When an O atom (bonded to 2 In and 1 Ga; to 2 In, 1 Ga and 1 Zn without the defect; 2.77 Å from the defect) at an O vacancy (charge +2; the missing O was bonded to 3 In; nearest metals In at 1.9 Å, In at 2.3 Å, In at 2.3 Å, Ga at 3.0 Å and Ga at 3.5 Å) in non-crystalline InGaZnO$_{4}$ formed by cooling at 3 kelvin per picosecond is calculated with r2SCAN meta-GGA (remark: not checked against measurements; a learned potential made the glass; without the cell's charged background, about 0.2 eV higher per unit of positive charge; with the core hole its sign may differ), the initial-state O 1s binding-energy shift (relative to its element's mean in the defect-free film) is -0.03 eV and the initial-state O 1s binding-energy shift (relative to the same atom without the defect) is 0.07 eV. When an O atom (bonded to 3 In and 1 Zn; 2.77 Å from the defect) at interstitial H (charge -1; as H on metal; nearest metals In at 1.8 Å, Zn at 2.3 Å, Zn at 2.7 Å, Zn at 2.9 Å and Zn at 3.0 Å) in amorphous In-Zn oxide (In:Zn = 1:1) is calculated with r2SCAN meta-GGA (remark: not checked against measurements; a learned potential made the glass; usually not the lowest form at this charge; includes a lasting rearrangement of the glass; without the cell's charged background, about 0.2 eV higher per unit of positive charge; with the core hole its sign may differ), the initial-state O 1s binding-energy shift (relative to its element's mean in the defect-free film) is 0.16 eV and the initial-state O 1s binding-energy shift (relative to the same atom without the defect) is 0.01 eV. When an O atom (bonded to 1 Ga and 3 Zn; 3.25 Å from the defect) at an O vacancy (charge +2; the missing O was bonded to 4 Zn; nearest metals Zn at 2.1 Å, Zn at 2.4 Å, Zn at 2.5 Å, Zn at 2.9 Å and Ga at 3.0 Å) in amorphous Ga-Zn-O with Ga:Zn = 1:2 is calculated with r2SCAN meta-GGA (remark: not checked against measurements; a learned potential made the glass; includes a lasting rearrangement of the glass; without the cell's charged background, about 0.2 eV higher per unit of positive charge; with the core hole its sign may differ), the initial-state O 1s binding-energy shift (relative to its element's mean in the defect-free film) is -0.11 eV and the initial-state O 1s binding-energy shift (relative to the same atom without the defect) is 0.33 eV. When an O atom (bonded to 2 Ga and 2 Zn; 3.57 Å from the defect) at an O vacancy holding two H (charge 0; as two H on metals; the missing O was bonded to 2 In, 1 Ga and 1 Zn; nearest metals In at 2.1 Å, In at 2.1 Å, Ga at 2.3 Å, Zn at 2.8 Å and Ga at 3.3 Å) in amorphous InGaZnO_x (In/Ga/Zn molar ratio 3/1/2) is calculated with r2SCAN meta-GGA (remark: not checked against measurements; a learned potential made the glass; includes a lasting rearrangement of the glass; with the core hole its sign may differ), the initial-state O 1s binding-energy shift (relative to its element's mean in the defect-free film) is 0.61 eV and the initial-state O 1s binding-energy shift (relative to the same atom without the defect) is 0.17 eV.